Calculated properties

## θ-aluminium oxide, Hf on the Al site next to a H interstitial defect, charge -1, spin 1/2, on the Al site with 6 O at a mean 1.93 Å, about Cs symmetry, nucleus: Al with 4 O at 1.77 to 1.86 Å, 2.88 Å from the atom with the most spin
r²SCAN on HSE06 geometries results
remark: the isotropic part lacks core polarization
²⁷Al isotropic hyperfine coupling constant: 207 MHz
²⁷Al dipolar hyperfine coupling b (A∥ = a_iso + 2b): 16.7 MHz

## w-aluminium nitride, Ga on the Al site next to the Al vacancy, charge 0, spin 3/2, about Cs symmetry, nucleus: Al with 4 N at 1.86 to 1.89 Å, 1.86 Å from the atom with the most spin, mean of 2 alike, the lower in isotropic coupling's size of 2 such
DD-PBE0 on HSE06 geometries results
remark: the isotropic part lacks core polarization
²⁷Al isotropic hyperfine coupling constant: -7.94 MHz
²⁷Al dipolar hyperfine coupling b (A∥ = a_iso + 2b): 0.39 MHz